{"formula": "potassium lithium tantalum oxide (KLiTa2O6)", "sg": "Pmm2", "xc": "LAK", "electron band mass [m0]": 0.52}
{"formula": "Rb2Ca2Cl5Br", "sg": "Cmmm", "xc": "rev-vdW-DF2", "lowest optical phonon frequency at Γ (imaginary shown as negative) [1/cm]": -47.67}
{"formula": "potassium zinc oxide (K2ZnO2)", "sg": "Immm", "xc": "DFT-PBE", "electron band mass [m0]": 0.39}
{"formula": "ordered W0.25Mo0.75Ru3", "sg": "Pmm2", "xc": "PET-OMat-S (machine-learned potential)", "Hill-averaged shear modulus G_H [GPa]": 108.6, "Young's modulus E in the Hill approximation [GPa]": 284.9}
{"formula": "MnGe2", "sg": "I4/mcm", "xc": "CHGNet 0.3.0 (machine-learned potential)", "remark": "without LO-TO splitting", "ω_max(Γ) [1/cm]": 164}
{"formula": "tungsten rhenium sulfide (W3ReS8)", "sg": "P-6m2", "xc": "GFN1-xTB (tight binding)", "remark": "doubtful: it relaxed to a cell whose proportions differ from the given one's by over 8%", "density of states N(E) averaged over approximately E_F ± 0.4 eV [states/eV per atom]": 0.196}
{"formula": "TiSiC2", "sg": "P63mc", "case": "lattice fixed to that of ZrSiC2", "xc": "DFT-PBEsol", "mean nearest-neighbour distance [Å]": 2.007, "⟨d⟩ from the Ti site to its 4 NNs [Å]": 2.094}
{"formula": "manganese nickel chloride (MnNiCl4)", "sg": "Cmmm", "case": "under +1.5% shear between [001] and [010]", "xc": "hybrid DFT (HSE06)", "largest single-site spin moment (m_max) [Bohr magnetons]": 4.528}
{"formula": "Hf2TiS3Se3", "case": "freestanding sheet, +2% in-plane biaxial strain", "xc": "hybrid DFT (HSE06)", "calculated minimum vertical band gap [eV]": 1.668}
{"formula": "LaGdO2Se", "sg": "P3m1", "xc": "MACE-MPA-0 (machine-learned potential)", "remark": "without LO-TO splitting", "ω_max(Γ) [1/cm]": 380}
{"formula": "ordered Sc0.5In0.5N", "sg": "R-3m", "xc": "PET-OMAD-S+D3(BJ) (machine-learned potential)", "cell volume per atom [Å³ per atom]": 11.6}
{"formula": "Ga4Al2P3As3", "sg": "Cm", "case": "+2% [010] uniaxial strain", "xc": "GFN1-xTB (tight binding)", "E_strained − E_unstrained [meV per atom]": 2.472, "uniaxial stress (tension positive) [GPa]": 1.740}